Calculations on FrNa2AsS4 [I-42m] (+2.25% biaxial strain in the (100) plane, other dimensions held) with HSE06 yield a calculated minimum direct band gap of 3.356 eV. With PET-MAD-S 1.6 (machine-learned potential), we obtain for FrInTe2 [#194] a bulk elastic modulus of 29 GPa.